compound	system	functional	remark	strain energy relative to the stress-free cell [meV per formula unit]	mean in-plane stress (positive if tensile) [GPa]
Y-doped rutile TiO2 with 2 Y replacing Ti and 1 O vacancy per 8 formula units	film orientation: (110), biaxial strain: +2%, configuration: lowest-energy found, space group: Imm2	PBEsol	not checked against measurements; for one orientation of the dopants	36.1	8.1